r2SCAN+rVV10 predicts that monoclinic Y$_6$SiP$_2$Te$_3$ (C2/m, #12) has a mean interband ε″ (800–2500 nm) of 1.9.
DFT-r2SCAN gives rhombohedral Sc$_6$PuO$_{12}$ (R$\bar{3}$, #148) a net magnetization of 0.10 T.
r2SCAN+rVV10 gives monoclinic C$_{13}$H$_{11}$CuNO$_4$ (Cc, #9) a C 2p electron count per atom (filled states) of 2.7, a VBM-referenced center of mass of the occupied C 2p partial DOS of -5.52 eV, an O 2p electron count per atom (filled states) of 4.8 and a VBM-referenced center of mass of the occupied O 2p partial DOS of -4.31 eV.
r2SCAN+rVV10 predicts that monoclinic K$_2$LaAcS$_4$ (P2/m, #10) has a mean atoms-in-molecules (AIM) charge on K of 0.81 e, a mean atoms-in-molecules (AIM) charge on La of 1.93 e, a mean atoms-in-molecules (AIM) charge on Ac of 2.05 e and a mean atoms-in-molecules (AIM) charge on S of -1.40 e.